crystal  space group  method  result
Cu6Al19Se32  P-4  r2SCAN  volume 23.5 Å³/atom
HfZr2Fe5Co  P-3m1  r2SCAN  volume 14.7 Å³/atom
LiCd15Ge15BiAs32  P-4  HSEsol  energy of formation -0.13 eV/atom
Zr12BC6N5  P-3m1  PBEsol  bulk modulus 243 GPa